Simulation summary

compound & system & theory & remark & result \\
\hline
Q³ α-cristobalite SiO$_{2}$(101) surface (4.9 SiOH nm⁻²) & band of the antisymmetric Mo-Cl stretch of Cl bonded to Mo (the lower in wavenumber of 2 such; one mode per cell) at the reacting site before the step O-MoCl4* + H2O + H2O → O-MoCl3(OH)* + HCl + H2O (earlier: MoCl5 binds at O-H and loses Cl as HCl), simulation cell of 1.6 nm² & rev-vdW-DF2 & - & mean length of the stretching bonds 2.298 Å \\
β-Si$_{3}$N$_{4}$(0001) surface terminated with 6.0 NH$_{2}$ and 6.0 NH per nm² & band of the symmetric Mo-Cl stretch of Cl bonded to Mo (one mode per cell) at the reacting site after the step N-H* + MoCl5 → N-MoCl4* + HCl, simulation cell of 1.5 nm² & r2SCAN+rVV10 & the product may have lower forms & mean length of the stretching bonds 2.352 Å; Cartesian force constant between the bond's two atoms (along the bond) 8.9 eV/Å² \\
fully passivated Si(100)-2×1 with one OH on each dimer atom along one side of the row and one H on each along the other & band of the Hf-N stretch of N bonded to two C and Hf (mixed with the rock of CH3 bonded to N; 3 modes per cell) at the reacting site after the step O-H* + Hf(NEtMe)4 → O-Hf(NEtMe)3* + HNEtMe, simulation cell of 1.2 nm² & r2SCAN+rVV10 & the product may have lower forms & mean length of the stretching bonds 2.033 Å; Cartesian force constant between the bond's two atoms (along the bond) 18.1 eV/Å²; share of the named motion in the band 32 % \\
GaN(0001) with 0.75 ML NH$_{2}$ and 0.25 ML NH$_{3}$ on the top-layer Ga atoms & band of the N-H stretch of hydrogen-bonded NH3 bonded to Ga (the 3rd highest in wavenumber of 3 such; 3 modes per cell), simulation cell of 1.0 nm² & rev-vdW-DF2 & the slab has an unscreened polarization field & mean length of the stretching bonds 1.051 Å \\
hydroxyl-covered (0001) face of alpha-Al$_{2}$O$_{3}$ with 15.3 bridged OH groups/nm² & band of the O-H stretch of OH bonded to two Al (mixed with the O-H stretch of weakly hydrogen-bonded OH bonded to two Al; one mode per cell) at the reacting site after the step O-H* + SiH2Cl2 → O-SiH2Cl* + HCl, simulation cell of 1.4 nm² & PBEsol & the product may have lower forms & mean length of the stretching bonds 0.973 Å \\
Ge(111), with one H on each top Ge atom & band of the antisymmetric Hf-Cl stretch of Cl bonded to Hf (2 modes per cell) at the reacting site after the step Ge-H* + HfCl4 → Ge-HfCl3* + HCl, 1.2 nm² cell & r2SCAN+rVV10 & the product may have lower forms & mean length of the stretching bonds 2.299 Å; Cartesian force constant between the bond's two atoms (along the bond) 16.3 eV/Å² \\